crystal	case	functional	La Hirshfeld charge [e]	Hirshfeld ρs(La)
gaseous LaCp2(SiH3)⁺	doublet, rearranged, cation of: bis(cyclopentadienyl)(silyl)lanthanum	ωB97X-D3(BJ)	0.77	0.14